Calculated properties

HSE06+SOC predicts that p-type conduction in Bi2ZnCa2 (Cmc21, #36) has a maximum power factor divided by relaxation time at 300 K of 1.7 ×10¹⁰ W/(m K² s), a maximum power factor divided by relaxation time at 600 K of 6.0 ×10¹⁰ W/(m K² s) and a maximum power factor divided by relaxation time at 900 K of 12 ×10¹⁰ W/(m K² s). HSE06+SOC gives p-type conduction in V4Bi3YO16 (C222, #21) a maximum power factor divided by relaxation time at 300 K of 13 ×10¹⁰ W/(m K² s), a maximum power factor divided by relaxation time at 600 K of 21 ×10¹⁰ W/(m K² s) and a maximum power factor divided by relaxation time at 900 K of 26 ×10¹⁰ W/(m K² s). r²SCAN+SOC gives conduction-band electrons in CsIO3 (R3m, #160) a maximum power factor divided by relaxation time at 300 K of 3.5 ×10¹⁰ W/(m K² s), a maximum power factor divided by relaxation time at 600 K of 13 ×10¹⁰ W/(m K² s) and a maximum power factor divided by relaxation time at 900 K of 28 ×10¹⁰ W/(m K² s). r²SCAN+SOC predicts that p-type conduction in IrF3 (R-3c, #167) (remark: The undoped crystal's own electrons and holes change the coefficient by 10 μV/K or more up to 10¹⁸ per cm³ at 900 K, and the second set's often at heavier doping and lower temperature too. Those values hang on the gap, and on giving electrons and holes the same relaxation time. r2SCAN usually makes a gap too narrow. HSE06 gives these bands a gap of 3.11 eV) has a maximum power factor divided by relaxation time at 300 K of 8.1 ×10¹⁰ W/(m K² s), a maximum power factor divided by relaxation time at 600 K of 14 ×10¹⁰ W/(m K² s) and a maximum power factor divided by relaxation time at 900 K of 13 ×10¹⁰ W/(m K² s).